First-principles data

r2SCAN meta-GGA run on As1 Mn3 Ni3 P2 (P6̄) (remark: not the ground state) finished: net spin moment = 1.12 Bohr magnetons per atom
DFT-LDA run on TiPtSe2Te2 (P-3m1), at 4 GPa finished: net spin moment = 0.00 Bohr magnetons per atom
DFT (PBEsol) run on Co5 Ge3 Pd3 Si1 (P3m1), in the unit cell of Co₅Ni₃SiGe₃ finished: net spin moment = 0.08 Bohr magnetons per atom
DFT (PBE) run on Co4 Cu3 Fe1 Mn4 Ni4 (I4mm), at a pressure of 2.5 GPa finished: net spin moment = 1.30 Bohr magnetons per atom
r2SCAN meta-GGA run on lithium manganese rhodium oxide (LiMnRhO₄) (Imma) finished: net spin moment = 0.43 Bohr magnetons per atom
DFT (PBEsol) run on FeCoO2 (P4/mmm), +1.5% biaxial strain in the (001) plane, other dimensions held (remark: not the ground state) finished: net spin moment = 1.74 Bohr magnetons per atom
DFT (PBEsol) run on Cr5 Fe1 Se3 Te3 (P3m1) finished: net spin moment = 1.48 Bohr magnetons per atom
DFT (PBEsol) run on CsTiICl2 (P4/mmm), -2.25% uniaxial strain along [100], other dimensions held finished: net spin moment = 0.40 Bohr magnetons per atom